First-principles data

| Crystal | Symmetry | Functional | Remark | Highest phonon wavenumber at q = 0 (without LO–TO splitting) [1/cm] |
|---|---|---|---|---|
| Pt4S7Te | #160 | r²SCAN | without LO-TO splitting | 347 |